Mg2CdZnSe4 (I-42m) by ensemble Monte Carlo (on r²SCAN's valleys corrected by HSE06) -> electron ⟨v⟩ over the first 50 nm travelled at F = 100 kV/cm 2.52 10⁷ cm/s, v_drift (electrons, F = 100 kV/cm) 1.35 10⁷ cm/s
NaLaCd2Te2S2 (R-3m), bands: hse06, direction: fastest, kelvin: 300, field: 100, length: 50 by ensemble Monte Carlo (on r²SCAN's valleys corrected by HSE06) -> electron ⟨v⟩ over the first 50 nm travelled at F = 100 kV/cm 0.80 10⁷ cm/s, electron drift mobility in the field direction from Monte Carlo simulation 310 cm² V⁻¹ s⁻¹
Cd3ZnS4 (Pmn2_1) by ensemble Monte Carlo (on r²SCAN's valleys corrected by HSE06) -> electron ⟨v⟩ over the first 50 nm travelled at F = 100 kV/cm 2.40 10⁷ cm/s, v_drift (electrons, F = 100 kV/cm) 1.54 10⁷ cm/s
Zn5SeS4 (I-4m2) by ensemble Monte Carlo (on r²SCAN's valleys corrected by HSE06) -> electron ⟨v⟩ over the first 50 nm travelled at F = 100 kV/cm 2.29 10⁷ cm/s, v_drift (electrons, F = 100 kV/cm) 1.46 10⁷ cm/s